Simulation summary

Calculations on fcc Rh(100) with one adsorbed Rh atom per cell (116 Å² surface cell) with PBEsol + Boltzmann transport (remark: the same calculation in r2SCAN missed its lab check) yield a non-specularity 1 − p of electron scattering (0 if specular) of 0.554, a resistivity increase due to surface scattering times film thickness, per surface, for thick films of 3.72 μΩ cm nm, a diffuse electron scattering cross section per defect of 20.1 Å² and an added resistivity × thickness versus the clean surface, scaled to one defect per nm² of 1.35 μΩ cm nm.
With ωB97M-V//ωB97X-D3(BJ), we obtain for the gas-phase dissociation SnCl(OMe)⁺ → SnCl⁺ + OCH3 (remark: not checked against measurements) an E<sub>diss</sub> at 0 K of 1.24 eV.